DFT results

With r2SCAN with spin–orbit coupling, we obtain for electrons as charge carriers in Lu2Ti2O7 [C2/m] (remark: The electrons are so heavy that they may hop rather than move in bands, which the calculation assumes) a Seebeck coefficient at 300 K (doping 1e+18 per cm³) of -771 μV/K, a Seebeck coefficient at 300 K (doping 1e+19 per cm³) of -572 μV/K, a Seebeck coefficient at 300 K (doping 1e+20 per cm³) of -375 μV/K and a Seebeck coefficient at 300 K (doping 1e+21 per cm³) of -187 μV/K.

Calculations on holes in GaAlS3 [Cc] with r2SCAN with spin–orbit coupling yield a Seebeck coefficient at 300 K (doping 1e+18 per cm³) of 647 μV/K, a Seebeck coefficient at 300 K (doping 1e+19 per cm³) of 449 μV/K, a Seebeck coefficient at 300 K (doping 1e+20 per cm³) of 255 μV/K and a Seebeck coefficient at 300 K (doping 1e+21 per cm³) of 90 μV/K.